r²SCAN+rVV10 predicts that a free-standing (011) film of 12 cation layers cut from polar orthorhombic (Pca21) HfO2 (polar axis c, with 1 × (F⁻ added on the positive face and O replaced by F on the negative face) per 37 Å² cell) (remark: not checked against measurements) has a tensile (+) or compressive (−) surface stress along the cell's 5.22 Å axis of -0.12 N/m, a transverse surface stress (90° to the 5.22 Å cell axis, tensile > 0) of 4.15 N/m and a magnitude of the surface stress fxy (x along the 5.22 Å cell edge) of 0.03 N/m.